Computed values

AM05 run on Ti₂InN MAX phase, Pd_Ti defect, 1 in every 16 substituted (remark: doubtful: it includes the strain energy of another functional's geometry) finished: substitution energy = 2.35 eV
SevenNet-0 (machine-learned potential) run on SrMgLaIn in P4mm, tetragonal finished: average volume per atom = 32.8 Å^3/atom
PBEsol+SOC run on Sn₃PtS₅Se₃ in Pm, monoclinic, P_S defect (site 1 of 5), 1 in every 10 substituted (remark: doubtful: the moment doesn't fit the electron count, so bands are partly filled on this k-mesh) finished: total spin moment m_s of the cell = 0.860 μB, largest atomic spin magnetic moment = 0.158 μB, maximum absolute local orbital moment = 0.003 μB
LDA run on Sn₂Si₅ in C2/m, monoclinic, P_Si defect (site 2 of 5), 1 in every 30 substituted (remark: doubtful) finished: total spin moment m_s of the cell = 0.080 μB, largest atomic spin magnetic moment = 0.013 μB
r2SCAN run on Pb5CdSe3Te3 in Pmm2, neutral Te-on-Pb antisite (site 1 of 5), 24-atom cell, from the pure elements finished: E_f = 2.45 eV
HSE06 run on NaGeF₂Br in P2₁/m, monoclinic finished: average volume per atom = 19.7 Å^3/atom
vdW-DF3-opt1 run on TaNb₂Mo₂Si₁₀ in Fmmm, orthorhombic, V_Mo× defect, 45-atom supercell, referenced to the pure elements (remark: doubtful: it includes the strain energy of another functional's geometry) finished: E_f = 4.62 eV
HSE06 run on Sc₃AuAl₂, (110) thin film, approximately 10 Å thick, with In on the outermost Al sites finished: E_vac − E_F = 4.26 eV
PBEsol run on AgHg₂GaSe₄ in I4̄2m, tetragonal finished: average volume per atom = 26.6 Å^3/atom
SevenNet-l3i5 (machine-learned potential) run on Lu₈O₈H₅F₃ in R3m, rhombohedral finished: G_VRH = 54.74 GPa, VRH Young's modulus = 143.8 GPa, maximum zone-centre vibrational frequency of the computational cell = 1285 cm-1, excess enthalpy over a mechanical mixture of R3̄m LuOF and R3̄m LuOH = 27.23 meV per atom, Poisson's ratio from the Hill-averaged bulk and shear moduli = 0.314, polycrystalline P-wave velocity = 4.715 km/s
HSE06 run on PoSe₃ in Im3̄m, cubic finished: bulk elastic modulus = 73 GPa
WC run on CsAlF4 in P-62m, Si substituting for Al, 1 in 6 finished: computed largest energy gap near the Fermi level = 6.636 eV, computed energy of the lowest unoccupied state relative to the highest occupied state = 0.000 eV